Calculated properties

formula  case  functional  remark  E<sub>ad</sub> (negative = bound) [eV]
Al(C2H5)3 adsorbed on Al-terminated Al3Ti(110) precovered with 6.4 I per nm²  1.4 nm² cell  r2SCAN+rVV10//rev-vdW-DF2  the same calculation in rev-vdW-DF2 missed its lab check on clean surfaces  -0.81